Simulation summary

| Formula | Space group | Method | Remark | Largest spin moment on one atom [μB] |
|---|---|---|---|---|
| VWTi2O8 | Pmmm | PBEsol | doubtful: differences from other cells or methods may come from unequal k-meshes, smearings or other settings | 0.848 |
| CaZrV2O8 | I-4m2 | r2SCAN | - | 0.000 |